DFT results

## Ba₄Ta₂O₉ [P6₃/m, No. 176], (10-10)-oriented surface
r²SCAN results
surface energy: 0.9 J/m²